Calculated properties

formula & space group & case & functional & remark & surface energy [J/m²] & observed \\
\hline
RbFe2As2 & I4/mmm & (101) surface, 7.2 Å film & PBEsol & - & 0.97 & - \\
In$_2$NP & P3m1 & (11-20)-oriented surface, 3.8 Å film & PBEsol+D3(BJ) & doubtful: it includes the strain energy of another functional's geometry & 0.80 & - \\
RbLaO$_2$ (rubidium lanthanum oxide) & R-3m & (11-20)-oriented surface, 5.6 Å film & CHGNet 0.3.0 (machine-learned potential) & - & 0.64 & - \\
zinc telluride & - & (110)-oriented surface, 8.6 Å film & SevenNet-l3i5 (machine-learned potential) & - & 0.22 & surface energy = 0.56 J/m² ((110) face, fracture energy, fracture experiments) \\
HfVO4 & Cmmm & (010) surface, 13.2 Å film & r2SCAN & - & 0.84 & - \\
α′-Ag3In & Pm-3m & (111) surface, 9.8 Å film & PBE & - & 0.57 & - \\
TiSi2-type titanium digermanide & - & (001)-oriented surface, 8.8 Å film & r2SCAN & doubtful: it includes the strain energy of another functional's geometry & 1.68 & - \\
NiAs-type CuSn & - & (10-10)-oriented surface, 10.9 Å film & PET-OMat-S (machine-learned potential) & - & 0.69 & - \\
zircon-type lanthanum vanadate & - & (100)-oriented surface, 11.3 Å film & WC & - & 0.48 & - \\
wurtzite ZnS & P63mc & (11-20) surface, 3.8 Å film & r²SCAN+rVV10 & - & 0.54 & - \\
Zr$_3$CN$_2$ & I4/mmm & (001)-oriented surface, 6.9 Å film & PBEsol & - & 1.43 & - \\
Ge2Sb2Te5 & Cm & (010) surface, 9.0 Å film & AM05 & doubtful: it includes the strain energy of another functional's geometry & 0.21 & - \\
intermetallic BaSn$_5$ & P6/mmm & (11-20)-oriented surface, 10.7 Å film & PET-OMAD-S (machine-learned potential) & - & 0.38 & - \\
cubic zirconium nitride & - & (110)-oriented surface, 4.9 Å film & PBE & - & 2.67 & - \\
fluorite-type In$_2$Au & - & (110)-oriented surface, 6.9 Å film & PET-OMat-S (machine-learned potential) & - & 0.50 & - \\
C11b CuHf$_2$ & - & (110)-oriented surface, 4.4 Å film & r²SCAN+rVV10 & doubtful: it includes the strain energy of another functional's geometry & 2.25 & - \\
intermetallic Mg$_2$PdZn & P4/mmm & (110)-oriented surface, 6.8 Å film & revPBE & doubtful: it includes the strain energy of another functional's geometry & 0.95 & - \\
intermetallic CoPtNi & I4mm & (110)-oriented surface, 9.3 Å film & EAM (force field) & - & 2.42 & - \\
InGaO$_3$ (indium gallium oxide) & R-3 & (0001)-oriented surface, 9.4 Å film & SevenNet-l3i5+D3(BJ) (machine-learned potential) & - & 1.29 & - \\
YAgSe$_2$ (yttrium silver selenide) & P3m1 & (11-20)-oriented surface, 8.3 Å film & LDA & - & 0.62 & - \\
NbMoN2 & P-6m2 & (11-20) surface, 5.9 Å film & PW91 & doubtful: it includes the strain energy of another functional's geometry & 1.82 & - \\
GaCuSSe & Cc & (010)-oriented surface, 11.7 Å film & PBE & - & 0.34 & - \\
CoNiCu2 & I-4m2 & (100) surface, 7.1 Å film & SevenNet-0 (machine-learned potential) & - & 1.70 & - \\
rock-salt LuBi & Fm-3m & (001) surface, 6.1 Å film & r2SCAN & doubtful: it includes the strain energy of another functional's geometry & 0.48 & - \\
TaTiSi2 & R-3m & (11-20) surface, 7.1 Å film & PBE & doubtful: it includes the strain energy of another functional's geometry & 1.79 & - \\
dhcp aluminum & - & (0001)-oriented surface, 16.2 Å film & CHGNet 0.3.0 (machine-learned potential) & - & 0.37 & Al (Fm-3m): mean surface energy = 0.98 J/m² (crystal-vapor) \\
Al2PSb & R3m & (11-20) surface, 10.3 Å film & PET-MAD-S 1.6+D3(BJ) (machine-learned potential) & - & 0.77 & - \\
WMoN (tungsten molybdenum nitride) & I4$_1$md & (110)-oriented surface, 6.0 Å film & PBEsol & - & 3.05 & - \\
TiTaNbC$_3$ (titanium tantalum niobium carbide) & Imm2 & (010)-oriented surface, 6.7 Å film & rev-vdW-DF2 & doubtful: it includes the strain energy of another functional's geometry & 1.86 & - \\
TiMoC (titanium molybdenum carbide) & P3m1 & (11-20)-oriented surface, 7.5 Å film & optB86b-vdW & doubtful: it includes the strain energy of another functional's geometry & 3.34 & - \\
In$_3$PAsSb & Imm2 & (100)-oriented surface, 6.5 Å film & PBEsol & - & 0.56 & - \\
Sr$_2$HfSnO$_6$ (strontium hafnium tin oxide) & I4/m & (100)-oriented surface, 11.5 Å film & MACE-MPA-0 (machine-learned potential) & - & 1.17 & - \\